DFT results

Q: What does DFT (PBEsol) give for orthorhombic Ta-Ti-W-Ir compound Ta3Ti3WIr5 in Cmm2?
A: The density of electronic states g(E) within roughly 0.4 eV on either side of the Fermi level is 0.665 states/eV per atom.